[PBEsol on r2SCAN geometries] Nb in Im-3m, dissolved Li (remark: the same calculation in r2SCAN missed its lab check on differences between solutes): equilibrium vacancy-mechanism diffusion activation energy Q, measured from its lowest-energy site = 3.26 eV
[optB86b-vdW on r2SCAN geometries] Ru in P63/mmc, hexagonal, Sc solute (remark: the same calculation in r2SCAN missed its lab check on differences between solutes): equilibrium vacancy-mechanism diffusion activation energy Q, measured from its lowest-energy site = 4.76 eV
[RPBE on r2SCAN geometries] W in Pm-3n, dissolved Os (remark: the same calculation in r2SCAN missed its lab check on differences between solutes): equilibrium vacancy-mechanism diffusion activation energy Q, measured from its lowest-energy site = 6.63 eV